[transition-state theory on r²SCAN+rVV10 (no better than guessing on published processes)] bare Ru(0001) versus methylated amorphous SiO2 (a model of SiOCH), with 2.8 Si-CH3 and 1.4 OH per nm², initial uptake of dicarbonyl(cyclopentadienyl)cobalt after the inhibitor bis(dimethylamino)dimethylsilane (100 Pa; a layer with a one-molecule gap in each cell wherever it stays, which leaves SiOCH with none), precursor at 10 Pa (remark: this method missed its lab check on sticking probabilities; first steps on ideal surfaces, not a film's selectivity; one patch of a glass that a learned potential made; the slab may have a lower form; this approach missed its lab check on selectivity; uptake on Ru(0001) may be too high): log10 of the Ru(0001)/SiOCH uptake rate ratio at 150 °C = 19.4, log10 of the Ru(0001)/SiOCH uptake rate ratio at 250 °C = 15.9, log10 of the Ru(0001)/SiOCH uptake rate ratio at 350 °C = 13.9